Simulation summary

Crystal, Space group, Theory, Result
HfZrFeRu, F4̄3m, DFT-r2SCAN, largest spin moment within a sphere 1.28 μB
HfZrTiZn, P4mm, DFT-r2SCAN, formation energy -0.1 eV/atom